DFT results

With DFT (r2SCAN), we obtain for AuGaS2 (Fdd2) a m_h* (∥ c) of 1.1 m_e, a hole effective mass along [010] of 1.4 m_e and an a-axis hole effective mass of 1.5 m_e.

Calculations on Li2HfCl6 (P-31c) with r2SCAN+rVV10 yield a m_h (∥ ab) of 4.8 m_e and a m_h* (∥ c) of 0.74 m_e.

Calculations on K3NbSe4 (Pnma, No. 62) with r2SCAN+rVV10 yield a hole effective mass along [010] of 1.5 m_e, an a-axis hole effective mass of 1.8 m_e and a m_h* (∥ c) of 3.6 m_e.

With DFT (r2SCAN), we obtain for Ba2Si2O5(OH)2·H2O (Fdd2) an a-axis hole effective mass of 6.1 m_e and a m_h* (∥ c) of 15 m_e.

Calculations on Br2OSr2 (Ibam, No. 72) with r2SCAN+rVV10 yield a m_h* (∥ c) of 1.6 m_e, an a-axis hole effective mass of 16 m_e and a hole effective mass along [010] of 50 m_e.

Calculations on Br4InTl3 (I4/mmm, No. 139) with r2SCAN+rVV10 yield a m_h (∥ ab) of 0.32 m_e and a m_h* (∥ c) of 0.51 m_e.

Calculations on CuF2O (C2/m, No. 12) with r2SCAN+rVV10 yield an a-axis hole effective mass of 3.9 m_e and a hole effective mass along [010] of 17 m_e.

With r2SCAN+U+rVV10, we obtain for MnAl2I2Cl6 (C2/m) a hole eff. mass (4° from ab-plane normal) of 14 m_e, a hole effective mass along [010] of 16 m_e and a valence-band hole effective mass at an angle of 4° to a of 20 m_e.

With r2SCAN+U+rVV10, we obtain for Bi2Cl8Mn (C2/m, No. 12) a hole effective mass along [010] of 6.7 m_e, a hole effective mass at 26° from [101] of 7.5 m_e and a hole effective mass at 24° from [10−1] of 18 m_e.

Calculations on Fe3MgO12P3 (P1, No. 1) with r2SCAN+U yield a m_h* (8° from a*) of 18 m_e and a hole effective mass m_h* at 7° from [010] of 36 m_e.

Calculations on Tl3GdS3 (P21/m) with r2SCAN+rVV10 yield an a-axis hole effective mass of 0.28 m_e, a hole effective mass along [010] of 0.41 m_e and an effective mass of holes along c* of 46 m_e.

Calculations on AgIO6Sr (P312, No. 149) with DFT (r2SCAN) yield a m_h (∥ ab) of 6.6 m_e.

Calculations on Mn2PS6 (P-31m, No. 162) with r2SCAN+rVV10 yield a m_h (∥ ab) of 0.80 m_e and a m_h* (∥ c) of 17 m_e.

With r2SCAN+rVV10, we obtain for C14H8N2O6U (P-1, No. 2) a hole effective mass at 6° from [110] of 6.2 m_e and a hole effective mass along [1−10] of 16 m_e.

Calculations on LaGaGe2O7 (P21/c) with DFT (r2SCAN) yield an a-axis hole effective mass of 1.7 m_e, a hole effective mass along [010] of 4.5 m_e and an effective mass of holes along c* of 39 m_e.

Calculations on CrCs2S4V (Fddd, No. 70) with r2SCAN+rVV10 yield an a-axis hole effective mass of 1.1 m_e, a hole effective mass along [010] of 2.9 m_e and a m_h* (∥ c) of 3.4 m_e.

With DFT (r2SCAN), we obtain for F3Ge (P42/mcm, No. 132) a m_h (∥ ab) of 1.1 m_e and a m_h* (∥ c) of 1.4 m_e.

With r2SCAN+U+rVV10, we obtain for F12Ta2V (P-1, No. 2) a hole effective mass at 7° from [1−10] of 14 m_e.

With DFT (r2SCAN), we obtain for O12RaSr2Y6 (P-6, No. 174) a m_h (∥ ab) of 12 m_e and a m_h* (∥ c) of 4.7 m_e.

With DFT (r2SCAN), we obtain for Mg3N4U (I4/mmm, No. 139) a m_h (∥ ab) of 5.3 m_e and a m_h* (∥ c) of 0.62 m_e.

Calculations on C17H17BrClNO3 (P-1, No. 2) with r2SCAN+rVV10 yield a hole effective mass at 2° from [110] of 13 m_e.

With r2SCAN+rVV10, we obtain for GeK2Te4 (P21/c, No. 14) a hole effective mass at 7° from [10−1] of 1.4 m_e, a hole effective mass along [010] of 1.5 m_e and a hole effective mass at 8° from [101] of 4.2 m_e.

With DFT (r2SCAN), we obtain for Ruddlesden-Popper HfO4Sr2 a m_h (∥ ab) of 2.7 m_e and a m_h* (∥ c) of 1.1 m_e.

With r2SCAN+rVV10, we obtain for PbRb2SSe (P21/m, No. 11) a hole effective mass along [010] of 0.46 m_e, a valence-band hole effective mass at an angle of 18° to a of 2.8 m_e and a hole eff. mass (18° from ab-plane normal) of 4.2 m_e.

Calculations on ClInO3Se (Pbca, No. 61) with r2SCAN+rVV10 yield an a-axis hole effective mass of 3.6 m_e and a m_h* (∥ c) of 6.1 m_e.

With DFT (r2SCAN), we obtain for Cu4S4Zr (I-42m, No. 121) a m_h (∥ ab) of 2.4 m_e and a m_h* (∥ c) of 3.3 m_e.

With r2SCAN+rVV10, we obtain for Sr2ZnP2 (Ibam) a hole effective mass along [010] of 0.41 m_e, a m_h* (∥ c) of 1.0 m_e and an a-axis hole effective mass of 1.4 m_e.

With r2SCAN+rVV10, we obtain for AcBiRb2Se4 (P2/m, No. 10) an a-axis hole effective mass of 0.54 m_e, a hole effective mass along [010] of 3.2 m_e and an effective mass of holes along c* of 19 m_e.

With r2SCAN+U, we obtain for Cr2MnO6Zn (R3, No. 146) a m_h (∥ ab) of 9.6 m_e and a m_h* (∥ c) of 7.8 m_e.

Calculations on SrC4O4·3H2O (P-1, No. 2) with r2SCAN+rVV10 yield a hole effective mass at 21° from [111] of 4.8 m_e, a hole effective mass at 4° from [1−11] of 8.4 m_e and a hole effective mass at 19° from [1−1−1] of 22 m_e.

Calculations on BaTi8O16 (C2/c) with r2SCAN+U yield a hole effective mass along [010] of 28 m_e.

Calculations on O3Tl4 (P21/m, No. 11) with r2SCAN+rVV10 yield a m* of holes at 17° from the c-axis of 0.63 m_e, a hole effective mass along [010] of 0.84 m_e and a m_h* (17° from a*) of 0.93 m_e.